Computed values

| Compound | Space group | Case | Functional | Remark | Result |
|---|---|---|---|---|---|
| Pb₂SSe | - | freestanding sheet | PET-OMat-S (machine-learned potential) | - | lowest optical phonon at the zone centre (negative if imaginary) 32.33 cm⁻¹ |
| Pt₅ScSb | P4/mmm | - | PBEsol | - | lowest optical phonon at the zone centre (negative if imaginary) 85.40 cm⁻¹ |
| Co₂VW₂Si₄ | P3m1 | - | PBEsol | - | lowest optical phonon at the zone centre (negative if imaginary) 43.66 cm⁻¹ |
| Pb₃Pd₂ | P6₃/mmc | - | HSE06 | - | lowest optical phonon at the zone centre (negative if imaginary) 31.63 cm⁻¹ |
| C₃H₅N₅ | P2₁/c | - | HSE06+D3(BJ) | - | lowest optical phonon at the zone centre (negative if imaginary) 33.62 cm⁻¹ |
| Mg₂BaSi₂O₇ | C2/c | +1% axial strain in the [100] direction | PBEsol | - | lowest optical phonon at the zone centre (negative if imaginary) 59.06 cm⁻¹; mean electronic relative permittivity 2.935; long-wavelength refractive index (mean over directions) 1.713 |
| NiPd₅Mn₆ | Immm | - | PET-OMat-S (machine-learned potential) | not the ground state | lowest optical phonon at the zone centre (negative if imaginary) 75.39 cm⁻¹ |
| InCoTiSc | P4mm | - | PET-OMat-S (machine-learned potential) | - | lowest optical phonon at the zone centre (negative if imaginary) 99.44 cm⁻¹ |
| MgNiPtTi | F4̄3m | - | SevenNet-0 (machine-learned potential) | - | lowest optical phonon at the zone centre (negative if imaginary) 49.66 cm⁻¹ |
| UK₂O₄ | I4/mmm | - | r²SCAN | - | lowest optical phonon at the zone centre (negative if imaginary) 99.76 cm⁻¹; mean electronic relative permittivity 3.562; long-wavelength refractive index (mean over directions) 1.887; birefringence (extraordinary less ordinary index) -0.246 |
| Al₄CoRhPt₂ | Cmmm | - | SevenNet-l3i5 (machine-learned potential) | - | lowest optical phonon at the zone centre (negative if imaginary) 61.67 cm⁻¹ |
| CuPt₂Co₃ | C2/m | - | EAM (force field) | - | lowest optical phonon at the zone centre (negative if imaginary) 81.31 cm⁻¹ |
| Cu₃IrTa₄ | Pmmm | - | SevenNet-0 (machine-learned potential) | - | lowest optical phonon at the zone centre (negative if imaginary) -25.04 cm⁻¹ |
| BiSc₃N | Pm3̄m | - | PET-OMat-S (machine-learned potential) | - | lowest optical phonon at the zone centre (negative if imaginary) 126.5 cm⁻¹ |
| ZrFr₂H₆ | P3̄m1 | - | PET-MAD-S 1.6+D3(BJ) (machine-learned potential) | - | lowest optical phonon at the zone centre (negative if imaginary) -442.9 cm⁻¹ |
| SnAu₂Sb | P4/mmm | - | SevenNet-l3i5 (machine-learned potential) | - | lowest optical phonon at the zone centre (negative if imaginary) 21.19 cm⁻¹ |